DFT results

At the HSE06 hybrid DFT level, the random-alloy phase of Cu2ZnSiSe1.5S2.5 (Pmn2_1) shows a calculated band gap of 2.27 eV. At the HSE06 hybrid DFT level, a substitutional sulfur atom neighboring a substitutional antimony atom (S_Ge–Sb_Ge) in germanium (Ge) shows a net spin moment (charge +1) of 0 μB.